{"formula": "CdSiP2", "sg": "#122", "case": "substitutional selenium on the silicon site (Se_Si), 1 in 8", "xc": "DFT-HSE06", "remark": "doubtful: it includes the strain energy of another functional's geometry", "ΔE_sub [eV]": 3.37}
{"formula": "PtPdAl", "sg": "Pnma", "case": "neutral Al vacancy, 24-atom cell, from the pure elements", "xc": "DFT-r2SCAN", "formation energy E_f [eV]": 3.16}
{"formula": "V2Pd8As", "sg": "#2", "case": "substitutional gold on the palladium site (Au_Pd) (next to 1 As), 1 in 24", "xc": "DFT-HSE06", "ΔE_sub [eV]": 0.70}
{"formula": "CsNaMg2Sb2", "sg": "#99", "case": "neutral sodium vacancy defect (Vac_Na), 24-atom cell", "xc": "DFT-HSE06", "calculated width of the largest electronic gap close to EF [eV]": 1.399, "calculated highest occupied to lowest unoccupied eigenvalue gap [eV]": 0.000}
{"formula": "LaPbO2Cl", "sg": "P21/m", "xc": "DFT-PBEsol", "electron effective mass m* [m_0]": 0.63}
{"formula": "Ag9Al2Sn", "sg": "#123", "xc": "DFT-PBEsol", "electronic density of states near the Fermi level (within about 0.4 eV) [states/eV per atom]": 0.295}
{"formula": "BaSr2Au3Zn6Ga3", "sg": "#42", "xc": "DFT-HSE06", "remark": "doubtful: it includes the strain energy of another functional's geometry", "formation energy from the elements [eV per atom]": -0.42}
{"formula": "alpha-NiMoO4", "xc": "DFT (LDA)", "remark": "doubtful: it includes the strain energy of another functional's geometry", "formation energy from the elements [eV per atom]": -1.86, "experiment": "formation enthalpy = -251.3 kcal/mol (298 K)"}